Computed values

When half-Heusler MgNiSb (F-43m, no. 216) is calculated with r²SCAN, the Ni d bandwidth W_d (middle 80% of filled states) is 2.25 eV.